First-principles data

With MACE-MPA-0 (machine-learned potential), we obtain for TiNb₂TaC₃ (R3m, rhombohedral) (remark: doubtful: the cell is unstable against strain in DFT) a bulk modulus B of 236 GPa.
Calculations on RbTaOI₂Br₂ (C2, monoclinic) with SevenNet-l3i5+D3(BJ) (machine-learned potential) yield a bulk modulus B of 18 GPa.
With MACE-MPA-0 (machine-learned potential), we obtain for SrPtO3 (Cmcm) a bulk modulus B of 129 GPa.
Calculations on MgAg₂SiS₄ (I4̄2m, tetragonal) with GGA-PBEsol yield a bulk modulus B of 68 GPa.
Calculations on SrMg₂Zr₂O₇ (Imm2, orthorhombic) with MACE-MPA-0 (machine-learned potential) yield a bulk modulus B of 118 GPa.
Calculations on CsScTe₂ (P6₃/mmc, hexagonal) with MACE-MPA-0 (machine-learned potential) yield a bulk modulus B of 28 GPa.
With MACE-MPA-0 (machine-learned potential), we obtain for InB3AsBi3 (Amm2) a bulk modulus B of 55 GPa.
With GGA-PBEsol, we obtain for In₂B₃P₅ (Imm2, orthorhombic) a bulk modulus B of 96 GPa.
Calculations on Mg₂CdZnS₄ (P4̄2m, tetragonal) with GGA-PBEsol yield a bulk modulus B of 64 GPa.
Calculations on YSeCl (F4̄3m, cubic) with vdW-DF-C09 yield a bulk modulus B of 71 GPa.
Calculations on Cs3F2Cl (P-3m1) with SevenNet-0+D3(BJ) (machine-learned potential) yield a bulk modulus B of 19 GPa.
With GGA-PBEsol, we obtain for AgCu₃Al₄ (Cmmm, orthorhombic) a bulk modulus B of 116 GPa.
Calculations on MgTiRuIr (F-43m) with GGA-PBEsol yield a bulk modulus B of 200 GPa.
With PET-OMAD-S (machine-learned potential), we obtain for Zr4Si4SeS3 (I4mm) a bulk modulus B of 126 GPa.
Calculations on La₃InS (Pm3̄m, cubic) with HSE06 hybrid DFT yield a bulk modulus B of 56 GPa.
With GGA-PBEsol, we obtain for Mg₅PdIn (P4/mmm, tetragonal) a bulk modulus B of 53 GPa.